Computed values

Crystal & Case & Method & Remark & Result \\
\hline
Se-site-doped 2H-MoSe$_2$ (P63/mmc) with an atomic ratio Sb/(Se + Sb) of 2.08% (6.7×10²⁰ cm⁻³) & bulk layered crystal, periodic array of neutral dopants, at the undoped r2SCAN+rVV10 lattice, no spin-orbit coupling & TASK on r²SCAN+rVV10 geometries & the same calculation in HSE06 missed its lab check & m*$_{opt}$ along c (rigid-band model of the undoped host at the same hole density) 1.22 m_0; optical effective mass perpendicular to the c axis of the undoped host in the rigid-band approximation at the same hole concentration 0.854 m_0 \\
one Ni adatom on monolayer WS$_2$ stretched biaxially by 1.5% & - & DFT (PBEsol) & the same calculation in r2SCAN+rVV10 missed its lab check on barriers & hopping diffusion barrier E$_{hop}$ along the lowest-barrier direction 0.929 eV \\
gas-phase negative ion formation via e⁻ + RhCl(CO)$_3$ → Rh(CO)$_3$ + Cl⁻ & - & CCSD(T)//ωB97X-D3(BJ) & not checked against measurements & thermodynamic threshold energy at 0 K 0.19 eV \\
the gas-phase dissociative ionization e⁻ + Cr(CO)4(PMe3) → Cr(CO)4⁺ + PMe3 + 2 e⁻ & - & PBE0-D3(BJ)//ωB97X-D3(BJ) & not checked against measurements; a ground state's spin is unsure & thermodynamic threshold energy at 0 K 8.93 eV \\